DFT results

At the r2SCAN+rVV10 level, one Re atom on a substrate-free 1H-MoS2 single layer with an isolated S vacancy in the upper atomic plane of S (remark: this method missed its lab check) shows an energy relative to bulk Re (at the transition state for passing through) of 6.74 eV and an energy relative to an adatom on the pristine sheet (at the transition state for passing through) of 0.47 eV.
At the r2SCAN+rVV10 level, one Re atom on free-standing pristine monolayer 1H-MoSe2 (remark: this method missed its lab check) shows an energy relative to bulk Re (at its deepest site) of 5.45 eV and an energy relative to bulk Re (at the transition state for passing through) of 6.69 eV.